| Formula | System | Theory | Remark | Result |
|---|---|---|---|---|
| the aqueous cleavage of the Si-N bond of SiH3-NHSiH3 (a cluster model of hydrogen-rich nitride or polysilazane) by H3PO4 | 3 further explicit waters, etchant at 1 mol/L, associative path | LC-ωPBE-D3(BJ)/SMD//B3LYP-D4 | this method missed its lab check; no saddle was found, so a constrained structure stands in for it | ΔG of TS1 for Si-O bond formation at 25 °C with respect to the separate reactants 53.6 kJ mol⁻¹ |
| Si–O bond cleavage in Si(OSiH3)F2-OSiH3 (a cluster model of SiO2) by OH⁻ in aqueous solution | 1 additional explicit water molecule(s), etchant 1 mol/L, associative pathway | DLPNO-CCSD(T)/CBS//B3LYP-D4 plus ωB97M-V/SMD solvation | this method missed its lab check; in ωB97M-V/SMD it lies below a neighboring minimum, so is no barrier from that side; with so few waters the separated reactants lie too high, so the etchant seems too reactive | G(TS1) − G(separated reactants) for Si–O bond formation with H transfer at 25 °C 27.9 kJ mol⁻¹ |
| H2O2/F⁻ oxidation of the Ge-Ge bond in Ge(GeH3)2(OH)-GeH3, a cluster model of germanium, in water | +3 explicit H2O, [preassociated etchant] = 1 M, stepwise oxidation | ωB97M-V/SMD//B3LYP-D4 | this method missed its lab check; in ωB97M-V/SMD it lies below a neighboring minimum, so is no barrier from that side | relative Gibbs free energy of TS1 (Ge-O bond forming and 2 H transfers, 25 °C, separated reactants set to zero) 64.6 kJ mol⁻¹ |
| the aqueous cleavage of the Ga-O bond of [Ga(OH)3-OSi(OH)3]⁻ (a cluster model of a silicate of Ga) by HF with H3O⁺ | 3 further explicit waters, etchant at 1 mol/L, its parts already together, a path on which the metal first binds the new group | ωB97M-V/C-PCM//B3LYP-D4 | this method missed its lab check; includes the metal's uptake of water; the metal may hold too few waters; forms with a further bridge, which can be much lower, were left out | ΔG of TS1 for Ga-F bond formation at 25 °C with respect to the separate reactants -41.2 kJ mol⁻¹ |
| aqueous Si-N bond scission in Si(SiH3)(NH2)2-NHSiH3, a silicon-rich nitride cluster, by HF | 3 extra explicit H2O, [etchant] = 1 M, associative pathway | LC-ωPBE-D3(BJ)/SMD//B3LYP-D4 | this method missed its lab check | ΔG of TS1 for Si-F bond formation at 25 °C with respect to the separate reactants 5.5 kJ mol⁻¹ |
| the aqueous cleavage of the Si-O bond of Si(OH)2F-OH by acid hydrolysis with H3O⁺ | 3 further explicit waters, etchant at 1 mol/L, associative path | r2SCAN-D4/SMD//B3LYP-D4 | this method missed its lab check; in ωB97M-V/SMD it lies below a neighboring minimum, so is no barrier from that side; probably too high, as the hydronium must stay beside the bond | ΔG of TS1 for Si-O bond formation at 25 °C with respect to the separate reactants 57.4 kJ mol⁻¹; relative Gibbs energy of TS2 (hydrogen transfer, 25 °C, separated reactants as zero) 51.6 kJ mol⁻¹; free energy of the third activated complex (H transfer) relative to the sum of the individual reactant free energies at 25 °C 53.0 kJ mol⁻¹ |
| Si-Si back-bond oxidation of edge SiF2-Si on an H-saturated Si10 cluster mimicking a (100) silicon face, by H2O2 and HCl in water | +3 explicit H2O, [preassociated etchant] = 1 M, stepwise oxidation | LC-ωPBE-D3(BJ)/SMD//B3LYP-D4 | this method missed its lab check; in ωB97M-V/SMD it lies below a neighboring minimum, so is no barrier from that side | G(TS1) − G(separated reactants) for Si–O bond formation with H transfer at 25 °C 55.8 kJ mol⁻¹ |
| Ge(SiH3)2(OH)-SiH3 + NH4⁺/F⁻ (aqueous Ge–Si cleavage, SiGe cluster model) | 3 additional explicit water molecules, 1 M preassociated etchant, direct pathway without adduct formation | ωB97M-V/SMD//B3LYP-D4 | this method missed its lab check; no saddle was found, so a constrained structure stands in for it | relative Gibbs free energy of TS1 (Ge-F bond making, Ge-Si bond breaking, 25 °C, separated reactants = 0) 144.9 kJ mol⁻¹ |
| aqueous cleavage of the Ge-O bond of Ge(GeH3)2(OH)-OGeH3 (a cluster model of germanium's native oxide) by H2O2 (keeping its O-O bond) | 3 extra explicit H2O, [etchant] = 1 M, associative pathway | r2SCAN-D4/SMD//B3LYP-D4 | this method missed its lab check; in ωB97M-V/SMD it lies below a neighboring minimum, so is no barrier from that side | relative Gibbs free energy of TS1 (Ge-O bond forming and 2 H transfers, 25 °C, separated reactants set to zero) 65.2 kJ mol⁻¹; relative Gibbs energy of TS2 (hydrogen transfer, 25 °C, separated reactants as zero) 66.0 kJ mol⁻¹ |
| Si–N scission of a water-solvated silicon nitride cluster (Si(NH2)F2-N(SiH3)2) by H3PO4 in combination with the H3O⁺ cation | associative reaction path, 1 M etchant as a preformed complex, 3 added explicit waters | LC-ωPBE-D3(BJ)/SMD//B3LYP-D4 | this method missed its lab check; no saddle was found, so a constrained structure stands in for it | ΔG of TS1 for Si-O bond formation at 25 °C with respect to the separate reactants 10.8 kJ mol⁻¹ |
| reaction in water of the HF2⁻ anion with the silicon nitride model compound SiF3-NHSiH3 to break the Si–N bond | 1 additional explicit water molecule(s), etchant 1 mol/L, associative pathway | DLPNO-CCSD(T)/CBS//B3LYP-D4 plus ωB97M-V/SMD solvation | this method missed its lab check; the vibrations don't confirm a saddle; with so few waters the separated reactants lie too high, so the etchant seems too reactive | ΔG of TS1 for Si-F bond formation at 25 °C with respect to the separate reactants 26.4 kJ mol⁻¹ |
| Si–Si bond cleavage in the silicon cluster model Si(SiH3)2F-SiH3 by HF and H3O⁺ in aqueous solution | associative reaction path, 1 M etchant as a preformed complex, 3 added explicit waters | r2SCAN-D4/SMD//B3LYP-D4 | this method missed its lab check; in ωB97M-V/SMD it lies below a neighboring minimum, so is no barrier from that side | relative Gibbs free energy of TS1 (Si-F bond forming and 2 H transfers, 25 °C, separated reactants set to zero) 58.6 kJ mol⁻¹ |
| Si-C bond cleavage of the SiF3-CH2F cluster by the OH⁻ anion in aqueous solution (pristine or plasma-exposed low-k film model) | 3 extra explicit H2O, [etchant] = 1 M, associative pathway | ωB97M-V/SMD//B3LYP-D4 | this method missed its lab check; no saddle was found, so a constrained structure stands in for it | G(TS1) − G(separated reactants) for Si–O bond formation with H transfer at 25 °C 32.7 kJ mol⁻¹ |
| the aqueous oxidation of the Cd-Te bond of Cd(OH)(H2O)2-TeH (a cluster model of CdTe) by Br2 | 3 further explicit waters, etchant at 1 mol/L, multistep oxidation | ωB97M-V/C-PCM//B3LYP-D4 | this method missed its lab check; no saddle was found, so a constrained structure stands in for it; a structure keeps a stray imaginary mode; includes the metal's uptake of water; the metal may hold too few waters | ΔG of TS1 for Te-Br bond formation at 25 °C with respect to the separate reactants -5.2 kJ mol⁻¹; ΔG(TS3, Te–Br formation) vs. separated reactants at 25 °C -119.9 kJ mol⁻¹ |
| cleavage of the Ga–N bond by HBr in water for the GaCl2(H2O)-NH2 cluster model of GaN | 1 M pre-complexed etchant, +3 explicit H2O, new metal-ligand bond forms first | LC-ωPBE-D3(BJ)/SMD//B3LYP-D4 | this method missed its lab check; includes the metal's uptake of water; the metal may hold too few waters | ΔG of TS1 for Ga-Br bond formation at 25 °C with respect to the separate reactants 19.1 kJ mol⁻¹ |
| the aqueous oxidation of the Si-Si bond of SiF3-SiH2CH3 (a cluster model of carbon-doped silicon) by HO2⁻ | 3 further explicit waters, etchant at 1 mol/L, multistep oxidation | LC-ωPBE-D3(BJ)/SMD//B3LYP-D4 | this method missed its lab check; no saddle was found, so a constrained structure stands in for it | ΔG of TS1 for Si-O bond formation at 25 °C with respect to the separate reactants 22.5 kJ mol⁻¹ |
| cleavage of the Ge–O bond by H2O2 (O–O bond retained) in water for the Ge(OGeH3)(OH)2-OGeH3 cluster model of GeO2 | 3 extra explicit H2O, [etchant] = 1 M, associative pathway | PBE0-D3(BJ)/SMD//B3LYP-D4 | this method missed its lab check | G(TS1) − G(separated reactants) for Ge–O bond formation with H transfer at 25 °C 55.1 kJ mol⁻¹; free energy of intermediate 1 (adduct) at 25 °C with respect to the separated reactants 47.9 kJ mol⁻¹; relative Gibbs energy of TS2 (hydrogen transfer, 25 °C, separated reactants as zero) 53.4 kJ mol⁻¹; free energy of the third transition state (Ge-O bond breaking) with respect to the isolated reactants at 25 °C 51.0 kJ mol⁻¹ |
| oxidation of the Si-H bond of Si(SiH3)2(OH)-H by peracetic acid in HF-containing aqueous solution, Si(SiH3)2(OH)-H modelling Si | +3 explicit H2O, [preassociated etchant] = 1 M, stepwise oxidation | LC-ωPBE-D3(BJ)/SMD//B3LYP-D4 | this method missed its lab check; in ωB97M-V/SMD it lies below a neighboring minimum, so is no barrier from that side | G(TS1) − G(separated reactants) for Si–O bond formation with H transfer at 25 °C 52.4 kJ mol⁻¹ |
| Si-Si bond oxidation of SiF3-Si(SiH3)2GeH3 (SiGe cluster model) by HO2⁻ in aqueous solution | microsolvated by 3 additional H2O, c(etchant) = 1 mol/L, oxidation in multiple steps | r2SCAN-D4/SMD//B3LYP-D4 | this method missed its lab check; no saddle was found, so a constrained structure stands in for it | ΔG of TS1 for Si-O bond formation at 25 °C with respect to the separate reactants 24.0 kJ mol⁻¹ |
| H2O2-mediated oxidation of the SiGe model compound Ge(SiH3)(OH)2–H at the Ge–H bond in water | microsolvated by 3 additional H2O, c(etchant) = 1 mol/L, oxidation in multiple steps | ωB97M-V/C-PCM//B3LYP-D4 | this method missed its lab check; in ωB97M-V/SMD it lies below a neighboring minimum, so is no barrier from that side | relative Gibbs free energy of TS1 (Ge-O bond forming and 2 H transfers, 25 °C, separated reactants set to zero) 84.2 kJ mol⁻¹ |
| aqueous oxidation of the Si-As bond of SiH2(OH)-AsH2 (a cluster model of arsenic-doped silicon) by H2O2 with HF | +3 explicit H2O, [preassociated etchant] = 1 M, stepwise oxidation | ωB97M-V/SMD//B3LYP-D4 | this method missed its lab check; no saddle was found, so a constrained structure stands in for it; in ωB97M-V/SMD it lies below a neighboring minimum, so is no barrier from that side | G(TS1) − G(separated reactants) for Si–O bond formation with H transfer at 25 °C 79.7 kJ mol⁻¹ |
| aqueous cleavage of the Si-Si bond of SiF3-SiH2PH2 (a cluster model of phosphorus-doped silicon) by F⁻ | 3 extra explicit H2O, [etchant] = 1 M, associative pathway | r2SCAN-D4/SMD//B3LYP-D4 | this method missed its lab check; no saddle was found, so a constrained structure stands in for it | ΔG of TS1 for Si-F bond formation at 25 °C with respect to the separate reactants 25.3 kJ mol⁻¹ |
| Si–N bond rupture upon H3PO4 attack on the silicon nitride model compound Si(NH2)2(OH)-NHSiH3 in aqueous media | 1 additional explicit water molecule(s), etchant 1 mol/L, associative pathway | ωB97M-V/C-PCM//B3LYP-D4 | this method missed its lab check; the vibrations don't confirm a saddle | G(TS1) − G(separated reactants) for Si–O bond formation with H transfer at 25 °C 16.4 kJ mol⁻¹ |
| cleavage of the Zn–O bond in the Zn(OH)(H2O)2–OIn(OH)2(H2O) cluster (a model of In, Ga, Zn or Sn oxide, e.g. IGZO or ITO) by aqueous HF2⁻ | microsolvated by 3 extra waters, 1 mol/L etchant, metal binds the entering ligand first | LC-ωPBE-D3(BJ)/SMD//B3LYP-D4 | this method missed its lab check; includes the metal's uptake of water; the metal may hold too few waters; forms with a further bridge, which can be much lower, were left out | ΔG of TS1 for Zn-F bond formation at 25 °C with respect to the separate reactants 1.1 kJ mol⁻¹; relative free energy of the pre-cleavage intermediate carrying a new non-aqua ligand on the metal (25 °C, sum of isolated reactants set to zero) -30.1 kJ mol⁻¹; free energy of the second transition state (Zn–O bond breaking) relative to the isolated reactants at 25 °C 1.8 kJ mol⁻¹; G(product complex) − G(separated reactants) at 25 °C -21.3 kJ mol⁻¹ |